{"formula": "trigonal Mn2Fe7", "sg": "P-3m1", "case": "(21-33)-oriented surface", "xc": "DFT-r2SCAN", "work function Φ [eV]": 4.0}
{"formula": "monoclinic Mg2Ni7", "sg": "C2/m", "case": "(40-1)-oriented surface", "xc": "DFT-PBEsol", "work function Φ [eV]": 4.3}
{"formula": "Pt3In2", "sg": "P63/mmc", "case": "(10-12) surface", "xc": "DFT-r2SCAN", "work function Φ [eV]": 4.8}
{"formula": "hexagonal Zr5CuSb3", "sg": "P6_3/mcm", "case": "(10-10)-oriented surface", "xc": "DFT-r2SCAN", "work function Φ [eV]": 4.1}